{"formula": "Ti3ZrO8", "sg": "C222, #21", "case": "[001] axis strained uniaxially by -1.6%", "xc": "PBE", "E_strain [meV per atom]": 1.507, "uniaxial stress (tension positive) [GPa]": -2.322}
{"formula": "ZnSnMg6Se8", "sg": "C2/m, #12", "case": "(001)-plane biaxial strain: -3%, cell clamped out of plane", "xc": "PBE", "E_strain [meV per atom]": 18.69, "mean in-plane stress σ_∥ (positive = tensile) [GPa]": -4.878}
{"formula": "GeSi3O8", "sg": "C2/m, #12", "case": "+2% (010) biaxial strain", "xc": "r2SCAN", "remark": "doubtful", "E_strain [meV per atom]": 9.190}
{"formula": "InGaP2", "sg": "P3m1", "case": "+1.6% uniaxial strain along [0001]", "xc": "PET-OMat-S+D3(BJ) (machine-learned potential)", "E_strain [meV per atom]": 2.524, "uniaxial stress (tension positive) [GPa]": 2.170}
{"formula": "stannite-type CZTSe", "case": "+1.2% (001) biaxial strain", "xc": "PET-OMat-S+D3(BJ) (machine-learned potential)", "E_strain [meV per atom]": 1.266, "mean in-plane stress σ_∥ (positive = tensile) [GPa]": 0.731}
{"formula": "wurtzite gallium(III) nitride", "case": "+0.75% (0001) biaxial strain", "xc": "PBEsol", "E_strain [meV per atom]": 1.608, "mean in-plane stress σ_∥ (positive = tensile) [GPa]": 3.134}
{"formula": "chalcopyrite SnBeAs2", "sg": "I-42d, #122", "case": "[110] axis strained uniaxially by +1%", "xc": "PBEsol", "E_strain [meV per atom]": 0.767, "uniaxial stress (tension positive) [GPa]": 1.117}
{"formula": "CsTlF3", "sg": "Fm-3m", "case": "+1% biaxial strain in the (001) plane", "xc": "PET-MAD-S 1.6 (machine-learned potential)", "E_strain [meV per atom]": 1.004, "mean in-plane stress σ_∥ (positive = tensile) [GPa]": 0.730}
{"formula": "Ge3Si3N8", "sg": "Imm2", "case": "+2% biaxial strain in the (001) plane, other dimensions held", "xc": "PET-OMAD-S (machine-learned potential)", "E_strain [meV per atom]": 13.79, "mean in-plane stress σ_∥ (positive = tensile) [GPa]": 11.51}
{"formula": "TlSe-type thallium indium disulfide", "case": "shear strain of +4.5% between the [001] and [100] directions", "xc": "PBEsol", "E_strain [meV per atom]": 1.685, "tangential stress [GPa]": 0.484}
{"formula": "Al2Cu3Ag3", "sg": "R-3m, #166", "case": "(0001)-plane biaxial strain: -3.6%, cell clamped out of plane", "xc": "PBEsol", "remark": "doubtful", "E_strain [meV per atom]": 40.93}
{"formula": "Sn2GeSiO8", "sg": "Pmmm, #47", "case": "(100)-plane biaxial strain: +2%, cell clamped out of plane", "xc": "rigid-ion Morse (force field)", "E_strain [meV per atom]": 13.64, "mean in-plane stress σ_∥ (positive = tensile) [GPa]": 9.851}
{"formula": "SrTiO3 (STO)", "sg": "Imma, #74", "case": "-1.6% (001) biaxial strain", "xc": "rigid-ion Morse (force field)", "remark": "doubtful", "E_strain [meV per atom]": 7.077, "mean in-plane stress σ_∥ (positive = tensile) [GPa]": -6.020}
{"formula": "HfGeSi4N8", "sg": "Pm, #6", "case": "-1.2% (001) biaxial strain", "xc": "SevenNet-l3i5 (machine-learned potential)", "E_strain [meV per atom]": 3.360, "mean in-plane stress σ_∥ (positive = tensile) [GPa]": -3.758}
{"formula": "TiZrSe4", "sg": "P2/m, #10", "case": "-0.75% (100) biaxial strain", "xc": "r²SCAN+D3(BJ)", "E_strain [meV per atom]": 1.354, "mean in-plane stress σ_∥ (positive = tensile) [GPa]": -1.059}
{"formula": "MoW3Ge2Si6", "sg": "C2/m, #12", "case": "(100)-plane biaxial strain: -3%, cell clamped out of plane", "xc": "PET-OMat-S (machine-learned potential)", "E_strain [meV per atom]": 42.24, "mean in-plane stress σ_∥ (positive = tensile) [GPa]": -17.46}
{"formula": "wurtzite InAs", "sg": "P63mc", "case": "+3% biaxial strain in the (0001) plane, other dimensions held", "xc": "PBE", "E_strain [meV per atom]": 17.16, "mean in-plane stress σ_∥ (positive = tensile) [GPa]": 3.125}
{"formula": "Mo2WTa2", "sg": "Fmmm, #69", "case": "-1.5% (001) biaxial strain", "xc": "EAM (force field)", "E_strain [meV per atom]": 9.913, "mean in-plane stress σ_∥ (positive = tensile) [GPa]": -6.577}
{"formula": "GaAg2Ba", "sg": "R-3m, #166", "case": "+1% (0001) biaxial strain", "xc": "PET-MAD-S 1.6 (machine-learned potential)", "E_strain [meV per atom]": 2.186, "mean in-plane stress σ_∥ (positive = tensile) [GPa]": 1.322}
{"formula": "MoVTaO8", "sg": "Cm, #8", "case": "[001] axis strained uniaxially by -1%", "xc": "PET-OMat-S (machine-learned potential)", "E_strain [meV per atom]": 0.487, "uniaxial stress (tension positive) [GPa]": -1.185}
{"formula": "SnPbCs2Br6", "sg": "P4/mmm, #123", "case": "-2.4% (110) biaxial strain", "xc": "PBE", "E_strain [meV per atom]": 5.081, "mean in-plane stress σ_∥ (positive = tensile) [GPa]": -0.831}
{"formula": "Sc2PBr2Cl", "sg": "Pmmm, #47", "case": "-1% (010) biaxial strain", "xc": "PET-OMat-S (machine-learned potential)", "E_strain [meV per atom]": 2.187, "mean in-plane stress σ_∥ (positive = tensile) [GPa]": -1.442}
{"formula": "LiC", "sg": "Immm", "case": "-2% biaxial strain in the (001) plane", "xc": "MACE-MPA-0 (machine-learned potential)", "E_strain [meV per atom]": 4.432, "mean in-plane stress σ_∥ (positive = tensile) [GPa]": -3.067}
{"formula": "W2SSe3", "sg": "Pmn21, #31", "case": "shear strain of +5.4% between the [100] and [010] directions", "xc": "PET-OMAD-S+D3(BJ) (machine-learned potential)", "E_strain [meV per atom]": 3.928, "tangential stress [GPa]": 1.097}